r²SCAN predicts that ScTa6Ge [Pmmn] has a formation energy from the elements of -0.2 eV atom⁻¹.
r²SCAN gives a (100)-oriented SrCr4N4 surface [I4/m, #87] a work function of 2.1 eV.
r²SCAN+rVV10 gives Bi2ZnO4 [Cc, #9] a formation energy from the elements of -1.4 eV atom⁻¹.
diffusion Monte Carlo on cohesion (with LDA's fixed nodes) predicts that fluorite-type strontium fluoride has an atomisation energy per atom calculated with diffusion QMC of 5.41 eV atom⁻¹. In experiments on it, the cohesive energy is 367.1 kcal/mol.
r²SCAN gives a (100)-oriented Ti5Co2Pd13 surface [C2/m, #12] a specific surface energy of 1.8 J/m².
r²SCAN+rVV10 predicts that FeBSe3 [C2/m, #12] has a formation energy with respect to competing phases of 62 meV per atom.
r²SCAN+rVV10 predicts that HgWI6 [P-1, #2] has a calculated density of 6.57 g/cm^3, a formation energy with respect to competing phases of 71 meV per atom and a cohesive energy of 2.37 eV atom⁻¹.
r²SCAN gives MgGaAlO4 [P4122, #91] an atomic volume of 10 Å^3/atom.